Computed values

wurtzite AlN (P63mc), O on N's site next to Zr on Al's site, charge 0, spin 1, about Cs symmetry, nucleus: Al with 4 N at 1.84 to 1.90 Å, 3.26 Å from the atom with the most spin, mean of 2 alike | DD-PBE0 on HSE06 geometries (remark: the ground state is unsure; the isotropic part lacks core polarization) | ²⁷Al isotropic hyperfine coupling constant 13.2 MHz | axial part b of the aluminum-27 hyperfine interaction (A∥ = A_iso + 2b) 0.88 MHz
alpha-Al2O3 (R-3c), Bi on Al's site, charge +1, spin 1/2, about C3 symmetry, nucleus: Al with 6 O at 1.84 to 1.98 Å, 3.23 Å from the atom with the most spin, mean of 3 alike | DFT-HSE06 (remark: the isotropic part lacks core polarization) | ²⁷Al isotropic hyperfine coupling constant -4.92 MHz | axial part b of the aluminum-27 hyperfine interaction (A∥ = A_iso + 2b) 0.42 MHz